crystal & case & method & remark & result \\
\hline
Cu(hfac)2 adsorbed on Al-terminated θ-CuAl2(001) precovered with 15.9 Al per nm² & 1.83 nm² cell, hfac: hexafluoroacetylacetonate & rev-vdW-DF2 & it may split as it lands & work function change on adsorption 0.52 eV; highest harmonic wavenumber of the adsorbate 3131 cm-1 \\
HNMe2 adsorbed on bare Ti(0001) & coverage 0.84 per nm², intact & r2SCAN+rVV10 & the slab's magnetism is unchecked; the slab's magnetism is probably much exaggerated & work function change on adsorption -0.79 eV; magnitude of the adsorbate's Hirshfeld spin moment 0.35 μB \\
atomic Sc adsorbed on Al/Sc-terminated Al3Sc(111) precovered with 12.1 N per nm² & 1.16 nm² cell & rev-vdW-DF2 & the surface itself rearranges; the layer rearranges into a higher form than its reference, and a lower one may exist; the layer has a lower arrangement that the search missed; may include a further rebuilding of the surface & work function change on adsorption -1.25 eV; highest harmonic wavenumber of the adsorbate 371 cm-1 \\